Computed values

DFT (r2SCAN) run on tetragonal Ce2Sc2Si2O (space group I4/mmm) finished: spin polarization of the density of states at the Fermi level = 60 %
DFT (r2SCAN) run on tetragonal FeNiRh4In2 (space group P4/mmm) finished: spin polarization of the density of states at the Fermi level = -37 %
DFT (r2SCAN) run on orthorhombic NiPd5 (space group Cmmm) finished: spin polarization of the density of states at the Fermi level = -45 %
DFT (r2SCAN) run on Ni3Pd5 (space group Cmmm) finished: spin polarization of the density of states at the Fermi level = -65 %
DFT (r2SCAN) run on rhombohedral Y2MgCo9 (space group R3m) finished: spin polarization of the density of states at the Fermi level = -44 %
DFT (r2SCAN) run on tetragonal FeNiRh4Al2 (space group P4/mmm) finished: spin polarization of the density of states at the Fermi level = -35 %